First-principles data

According to DFT-r2SCAN, the OsW3Zr2 (10-17) surface in R-3m, rhombohedral has a specific surface energy of 3.11 J/m2.
At the r²SCAN+rVV10 level, AlBeNaTe3 in Cc, monoclinic shows a G of 15 GPa and a Young's modulus of 40 GPa.
According to DFT-HSE06, CaN2Ti in I-42d, tetragonal has a computed bandgap energy of 3.78 eV.
According to DFT-r2SCAN, the IrNaS2 (10-13) surface in P-3m1, trigonal has a specific surface energy of 0.80 J/m2.
At the DFT-r2SCAN level, RbHf5N6 in R-3m shows a mean atomic volume of 13.0 Å3/atom.
At the DFT-HSE06 level, GeO2 in Pbcn, orthorhombic shows a computed E_g^dir of 4.13 eV and a computed E_g (with SOC) of 4.10 eV. In the lab, GeO2 (rutile, P42/mnm) shows a band gap of 4.68 eV.
According to DFT-r2SCAN, Fe5GaGe2 in I4/mmm, tetragonal has a total magnetic moment per atom of 1.68 μ_B/atom.
According to DFT-r2SCAN, the C2CaO6Sr (001) surface in Pmc21, orthorhombic (remark: may be polar) has a specific surface energy of 0.90 J/m2.
At the DFT-r2SCAN level, Fe5GeSi2 in Cmcm, orthorhombic shows a G of 86 GPa and a Young's modulus of 220 GPa.
According to r²SCAN+rVV10, the Rb2Se3V (010) surface in C2/m, monoclinic has a specific surface energy of 0.26 J/m2.
According to r²SCAN+rVV10, the (110) surface of Cs3CaH5 in Immm has a specific surface energy of 0.26 J/m2.
At the r²SCAN+U+rVV10 level, Ca2PbBiMn5AlO16 in Pm (remark: the magnetic order is undecided) shows a total magnetic moment per atom of 0.58 μ_B/atom.
At the the study of a defect in HSE06 (with r²SCAN+rVV10's lattice and size correction) level, the hydrogen interstitial in CaHgMo2O8 in P-1, triclinic shows a HSE06 trap depth of the deepest defect level, relative to the nearest band edge of 0.50 eV, a HSE06 donor level of H_i below the conduction band minimum of 0.50 eV and a H⁺ interstitial formation energy at the valence band edge with respect to gas-phase H2 (HSE06 hybrid functional) of -2.05 eV.
According to r²SCAN+U, Mn6O30Si11V in P1, triclinic has a ΔE_f of -2.73 eV per atom.
At the DFT-r2SCAN level, LiAgInAlO4 in P21/m shows a bulk modulus B_0 of 128 GPa.
At the r²SCAN+rVV10 level, BaSb2As in C2 shows a bulk modulus B_0 of 35 GPa.
According to DFT-r2SCAN, Br4F2Hf3Mo4N6S8Zr3 in P1, triclinic has a ΔE_f of -1.70 eV per atom.
According to DFT-r2SCAN, Pt2CoGa in I4/mmm has a bulk modulus B_0 of 213 GPa.
At the r²SCAN+rVV10 level, the Ba3Cu4P2 (10-12) surface in P-3m1, trigonal shows a specific surface energy of 0.79 J/m2.
At the DFT-r2SCAN level, the Bi4NiRh (101) surface in P2/m, monoclinic (no spin) shows a workfunction of 4.17 eV.
At the r²SCAN+rVV10 level, the F7Ge2NbO (10-2) surface in Pc, monoclinic shows a specific surface energy of 0.15 J/m2.
At the DFT-HSE06 level, Mg3ZnTe4 in I-42m shows a ΔE_f of -0.93 eV per atom.
At the a learned potential, on a structure that the potential relaxed and DFT didn't level, As2InTe6W6 in R-3, rhombohedral shows a volume after relaxation with a machine-learning interatomic potential instead of DFT of 23.24 Å3/atom, a formation energy from a machine-learning potential on its own relaxed structure without DFT relaxation of 0.021 eV per atom and a ML-potential decomposition energy (negative if stable, structure relaxed by the potential and not by DFT) of 184 meV per atom.
According to DFT-r2SCAN, the N2TiZr (10-11) surface in P63/mmc, hexagonal has a specific surface energy of 2.13 J/m2.
At the DFT-PBEsol level, the Au3CuHf4 (121) surface in Pmm2, orthorhombic shows a specific surface energy of 1.75 J/m2.
According to DFT-r2SCAN, O3ScSm in Pnma, orthorhombic has a ρ of 6.37 g/cm3 and a signed distance to the hull of all other phases (positive above) of -24 meV per atom.
According to DFT-r2SCAN, Al2O6SrTh in Cmcm, orthorhombic has a total magnetic moment per atom of 0.00 μ_B/atom.
At the r²SCANh level, Ca2Be19N14 in P1 shows a ρ of 2.89 g/cm3 and a signed distance to the hull of all other phases (positive above) of 82 meV per atom.
According to DFT-HSE06, Ga5O12Pu3 in Ia-3d, cubic has a computed E_g^dir of 1.99 eV.
At the DFT-r2SCAN level, the (10-10) surface of AcCo2Al9 in P6/mmm (no spin) shows a workfunction of 3.74 eV.
At the DFT-r2SCAN level, the oxygen interstitial in As12Nb3Ti13 in R3, rhombohedral shows a binding energy E_b of one inserted O atom of 2.03 eV, an excess volume of the cell with one added O atom over the pristine cell of 12.0 Å³ and a net spin moment change of the simulation cell after inserting one oxygen atom of 2.27 μ_B.
According to r²SCAN+rVV10, Cl2F14W3 in P-1, triclinic has a mean atomic volume of 16.6 Å3/atom.